First-principles data

At the r2SCAN meta-GGA level, Mn3Ni3As2P (space group No. 189) shows a largest local spin moment inside an integration sphere of 3.65 Bohr magnetons.
According to r2SCAN meta-GGA, ZrMn2Al10 (space group Cmcm) has a largest local spin moment inside an integration sphere of 2.13 Bohr magnetons and an energy by which the best altermagnetic configuration is favored over the best non-altermagnetic one of -32 meV per magnetic atom.